## a-GaZnO (Ga:Zn = 1:2), O atom (bonded to 2 Ga and 2 Zn; to 2 Ga and 1 Zn without the defect; 3.79 Å from the defect) at an O vacancy (charge +2; the missing O was bonded to 2 Ga and 1 Zn; nearest metals Zn at 2.8 Å, Ga at 2.9 Å, Ga at 3.0 Å, Zn at 3.0 Å and Ga at 3.3 Å)
r²SCAN results
remark: not checked against measurements; a learned potential made the glass; includes a lasting rearrangement of the glass; without the cell's charged background, about 0.2 eV higher per unit of positive charge; with the core hole its sign may differ
O 1s XPS binding energy shift (initial-state approximation) referenced to the mean of all O sites in the defect-free film: 0.15 eV
ΔE_B(O 1s, initial state) with respect to the same site in the defect-free cell: 0.14 eV

## amorphous In-Ga-Zn oxide (In:Ga:Zn = 4:1:1), O atom (bonded to 3 In and 1 Zn; 3.58 Å from the defect) at interstitial H (charge +1; as a hydroxyl; nearest metals In at 2.5 Å, In at 2.6 Å, In at 2.6 Å, In at 2.7 Å and Ga at 2.8 Å)
r²SCAN results
remark: not checked against measurements; a learned potential made the glass; without the cell's charged background, about 0.2 eV higher per unit of positive charge; with the core hole its sign may differ
O 1s XPS binding energy shift (initial-state approximation) referenced to the mean of all O sites in the defect-free film: -0.20 eV
ΔE_B(O 1s, initial state) with respect to the same site in the defect-free cell: -0.04 eV

## Ga₂O₃ with an amorphous structure, O atom (bonded to 3 Ga; 3.62 Å from the defect) at an O vacancy with one H 2.5 Å away (charge -1; as H on metal; the missing O was bonded to 3 Ga; the metals nearest to the vacant site are Ga at 1.1 Å, Ga at 1.6 Å, Ga at 2.5 Å, Ga at 3.1 Å and Ga at 3.4 Å)
r²SCAN results
remark: not checked against measurements; a learned potential made the glass; metals trap two of the electrons; without the cell's charged background, about 0.2 eV higher per unit of positive charge; with the core hole its sign may differ
O 1s XPS binding energy shift (initial-state approximation) referenced to the mean of all O sites in the defect-free film: 0.33 eV
ΔE_B(O 1s, initial state) with respect to the same site in the defect-free cell: 0.04 eV

## amorphous indium gallium zinc oxide with an atomic ratio of In:Ga:Zn = 1:1:2, O atom (bonded to 2 In, 1 Ga and 1 Zn; to 1 In, 1 Ga and 1 Zn without the defect; 2.88 Å from the defect) at an O vacancy (charge 0; the missing O was bonded to 1 In, 1 Ga and 2 Zn; nearest metals Ga at 1.6 Å, In at 1.6 Å, Zn at 2.7 Å, Zn at 2.9 Å and Ga at 3.1 Å)
r²SCAN results
remark: not checked against measurements; a learned potential made the glass; with the core hole its sign may differ
O 1s XPS binding energy shift (initial-state approximation) referenced to the mean of all O sites in the defect-free film: -0.15 eV
ΔE_B(O 1s, initial state) with respect to the same site in the defect-free cell: -0.05 eV

## amorphous indium gallium zinc oxide with an atomic ratio of In:Ga:Zn = 1:3:2, O atom (bonded to 1 In and 2 Ga; 2.91 Å from the defect) at interstitial H (charge -1; as H on metal; nearest metals Zn at 1.8 Å, In at 2.0 Å, Zn at 2.0 Å, Ga at 3.1 Å and Zn at 3.6 Å)
r²SCAN results
remark: not checked against measurements; a learned potential made the glass; usually not the lowest form at this charge; includes a lasting rearrangement of the glass; without the cell's charged background, about 0.2 eV higher per unit of positive charge; with the core hole its sign may differ
O 1s XPS binding energy shift (initial-state approximation) referenced to the mean of all O sites in the defect-free film: -0.13 eV
ΔE_B(O 1s, initial state) with respect to the same site in the defect-free cell: 0.04 eV

## amorphous indium gallium zinc oxide with an atomic ratio of In:Ga:Zn = 3:1:1, O atom (bonded to 4 In; 3.88 Å from the defect) at interstitial H (charge -1; as a hydroxyl; nearest metals Zn at 2.3 Å, In at 2.4 Å, In at 2.5 Å, In at 3.0 Å and In at 3.2 Å)
r²SCAN results
remark: not checked against measurements; a learned potential made the glass; it may ionize in a larger cell; metals trap two of the electrons, and in HSE06 such forms are almost never as stable as charge +1; without the cell's charged background, about 0.2 eV higher per unit of positive charge; with the core hole its sign may differ
O 1s XPS binding energy shift (initial-state approximation) referenced to the mean of all O sites in the defect-free film: -0.10 eV
ΔE_B(O 1s, initial state) with respect to the same site in the defect-free cell: -0.28 eV

## InGaZnO₄ with an amorphous structure, O atom (bonded to 1 In, 1 Ga and 2 Zn; 3.38 Å from the defect) at an O vacancy with one H 2.4 Å away (charge -1; as H on metal; the missing O was bonded to 3 In and 1 Ga; the metals nearest to the vacant site are Ga at 1.4 Å, In at 1.9 Å, In at 2.1 Å, In at 2.5 Å and Ga at 3.4 Å)
r²SCAN results
remark: not checked against measurements; a learned potential made the glass; it may ionize in a larger cell; metals trap two of the electrons, and in HSE06 such forms are almost never as stable as charge +1; without the cell's charged background, about 0.2 eV higher per unit of positive charge; with the core hole its sign may differ
O 1s XPS binding energy shift (initial-state approximation) referenced to the mean of all O sites in the defect-free film: 0.03 eV
ΔE_B(O 1s, initial state) with respect to the same site in the defect-free cell: -0.01 eV

## a-InGaO (In:Ga = 1:5), O atom (bonded to 3 Ga; 2.48 Å from the defect) at an O vacancy (charge +2; the missing O was bonded to 3 Ga; nearest metals Ga at 1.7 Å, Ga at 2.1 Å, Ga at 2.2 Å, Ga at 2.5 Å and Ga at 3.3 Å)
r²SCAN results
remark: not checked against measurements; a learned potential made the glass; without the cell's charged background, about 0.2 eV higher per unit of positive charge; with the core hole its sign may differ
O 1s XPS binding energy shift (initial-state approximation) referenced to the mean of all O sites in the defect-free film: -0.23 eV
ΔE_B(O 1s, initial state) with respect to the same site in the defect-free cell: -0.10 eV

## amorphous In-Ga-Zn oxide (In:Ga:Zn = 1:3:6), O atom (neighbours Zn at 1.95 Å (which has 4 O), Zn at 1.99 Å (4 O), Zn at 2.01 Å (4 O), Zn at 2.11 Å (4 O)), defect-free, quenched sample 6
r²SCAN results
remark: not checked against measurements; a learned potential made the glass
O 1s XPS binding energy shift (initial-state approximation) referenced to the mean of all O sites in the defect-free film: 0.14 eV

## amorphous indium gallium zinc oxide with an atomic ratio of In:Ga:Zn = 1:4:1, O atom (bonded to 1 In, 2 Ga and 1 Zn; to 1 In, 1 Ga and 1 Zn without the defect; 3.44 Å from the defect) at an O vacancy holding one H (charge -1; as H on metal; the missing O was bonded to 2 Ga; nearest metals Ga at 1.9 Å, Ga at 2.3 Å, Zn at 2.6 Å, Ga at 2.9 Å and Zn at 3.0 Å)
r²SCAN results
remark: not checked against measurements; a learned potential made the glass; metals trap two of the electrons, and in HSE06 such forms are almost never as stable as charge +1; without the cell's charged background, about 0.2 eV higher per unit of positive charge; with the core hole its sign may differ
O 1s XPS binding energy shift (initial-state approximation) referenced to the mean of all O sites in the defect-free film: -0.01 eV
ΔE_B(O 1s, initial state) with respect to the same site in the defect-free cell: 0.42 eV

## a-GaZnO (Ga:Zn = 5:1), O atom (bonded to 3 Ga and 1 Zn; 2.51 Å from the defect) at an O vacancy (charge 0; the missing O was bonded to 3 Ga and 1 Zn; nearest metals Ga at 1.6 Å, Ga at 1.8 Å, Ga at 2.1 Å, Zn at 2.7 Å and Ga at 3.5 Å)
r²SCAN results
remark: not checked against measurements; a learned potential made the glass; with the core hole its sign may differ
O 1s XPS binding energy shift (initial-state approximation) referenced to the mean of all O sites in the defect-free film: 0.44 eV
ΔE_B(O 1s, initial state) with respect to the same site in the defect-free cell: -0.01 eV

## a-InZnO (In:Zn = 5:1), O atom (bonded to 3 In and 1 Zn; 3.01 Å from the defect) at an O vacancy holding two H (charge 0; as two H on metals; the missing O was bonded to 2 In and 1 Zn; nearest metals Zn at 2.0 Å, In at 2.2 Å, In at 2.5 Å, Zn at 2.7 Å and In at 3.5 Å)
r²SCAN results
remark: not checked against measurements; a learned potential made the glass; includes a lasting rearrangement of the glass; with the core hole its sign may differ
O 1s XPS binding energy shift (initial-state approximation) referenced to the mean of all O sites in the defect-free film: -0.11 eV
ΔE_B(O 1s, initial state) with respect to the same site in the defect-free cell: 0.36 eV